First-principles data

[r²SCAN+rVV10+SOC] Y2RuNi (P4/mmm), Ta substituting for Y, 1 in 16: density of states within about 0.4 eV of the Fermi energy = 0.485 states/eV per atom
[DFT (PBEsol)] TiNbV4 (F-43m), neutral vanadium-on-Nb antisite, supercell size: 24 atoms, reference: pure elements: ΔEf = 0.53 eV
[DFT (PBEsol)] ZnCdSn6Te8 (I4/mmm): density of states within about 0.4 eV of the Fermi energy = 0.222 states/eV per atom
[rev-vdW-DF2] HfZr2S3Se3 (Cm), sheet, 2 layers (remark: doubtful): conduction-band effective mass = 0.43 m_0